Computed values

Calculations on Sb substituting for Si in Zn2SiO4 [I-42d] (1 in 4) with PW91 (remark: doubtful: the cell isn't fully relaxed) yield a ΔE_sub of 6.31 eV.
With r²SCAN, we obtain for the (11-20) surface of 15R-ZnS [R3m] (7.6 Å film) (remark: doubtful: it includes the strain energy of another functional's geometry) a surface formation energy of 0.53 J/m^2.
Calculations on In3Zr2HfC6 [Pm] with rev-vdW-DF2 yield a DOS near E_F (about ±0.4 eV) of 0.451 states/eV per atom.
With GLLB-SC, we obtain for Cd5SSe2Te2 [Cm] (remark: doubtful) a direction-averaged hole mass m_h (harmonic mean) of 0.226 m0.